Simulation summary

formula, space group, case, theory, remark, result
rhombohedral InMg2N, "R-3m, rhombohedral", "(11-20) surface, thickness t = 4.8 Å", optB88-vdW, -, work function 3.9 eV
Y3NiAl3, P-1, "Au substituting for Ni, 1 in 4", DFT-PBEsol, "doubtful: the average over energy may be far from the value at the Fermi level itself, and can even change the other way", density of states within about 0.4 eV of the Fermi level 0.927 states/eV per atom
Sn2SSe3, P1, -, HSE06+D3(BJ), -, calculated widest gap near the Fermi level 1.351 eV; calculated gap between filled and empty levels 1.351 eV
monoclinic GeSiCSn, "Cm, monoclinic", "substitutional gallium impurity at the silicon site (site 3 of 3), Ga doping level: 16.7%", DFT-r2SCAN, -, density of states within about 0.4 eV of the Fermi level 0.124 states/eV per atom
orthorhombic ordered PbS0.5Te0.5, "Pmc21, orthorhombic", -, DFT-HSE06, -, calculated widest gap near the Fermi level 0.371 eV; calculated gap between filled and empty levels 0.371 eV
Au5Sn, R32, "In substituting for Au (next to 10 Au and 2 Sn), 1 in 20", DFT-PBEsol, doubtful, substitution energy -0.4 eV
orthorhombic CuPtLa2Mg4, "Amm2, orthorhombic", -, DFT-r2SCAN, -, lattice constant a 8.227 Å; lattice constant b 4.401 Å; lattice constant c 10.35 Å
InPd2Ti2, -, "film with its surfaces parallel to the (100) planes, roughly 11 angstroms thick, using the ordered phase's crystallographic axes, outermost palladium atoms replaced by copper", DFT-r2SCAN, "doubtful: the cells may be in different spin or electronic states, so their differences needn't come from the stated change", work function 3.7 eV
ilmenite cadmium metastannate, -, "substitutional phosphorus impurity at the cadmium site, 1 in every 8 substituted", DFT-HSE06, -, calculated gap between filled and empty levels 0.000 eV
monoclinic ordered Ga0.375Al0.625As, "Pm, monoclinic", "neutral missing arsenic atom (site 8 of 8), 32-atom supercell", DFT (LDA), "doubtful: the k-points may have missed a band edge, or a crossing of bands", calculated widest gap near the Fermi level 0.486 eV
monoclinic MoTa3, "P21/m, monoclinic", "(1 0 0) surface, thickness t = 10.6 Å", DFT-r2SCAN, -, mean distance to the nearest neighbour 2.693 Å; distance between the film's outermost nuclei 9.045 Å; shortest distance between two atoms 2.534 Å
tetragonal In5ZnRh2, "P42/m, tetragonal", "(0 0 1) surface, thickness t = 10.7 Å", DFT-HSE06, -, calculated band gap 0.0 eV
orthorhombic MnCrV3, "Cmcm, orthorhombic", -, r2SCAN+rVV10, -, calculated band gap 0.0 eV
cubic Pt7Ir, "Fm-3m, cubic", "neutral platinum-on-iridium antisite defect, in the iridium-rich limit, using a cell of 32 atoms", DFT-r2SCAN, doubtful, formation energy -0.6 eV
trigonal AlAuNiHf, "P-3m1, trigonal", "substitutional scandium impurity at the hafnium site, 1 in every 8 substituted", DFT-r2SCAN, -, substitution energy -0.5 eV
Sc2BiSbTe6, Cm, "sheet, 1 layer", DFT (LDA), doubtful, ionization potential 5.5 eV